DFT results

Cd₃MgSSe₃ [R3m, no. 160] (shear strain of +1.8% between the [1-100] and [11-20] directions) was studied in DFT (PBEsol), where its hole mass (harmonic mean over directions) equals 0.285 m_e, its energy relative to the unstrained cell equals 0.504 meV/atom and its shear stress equals 0.332 GPa.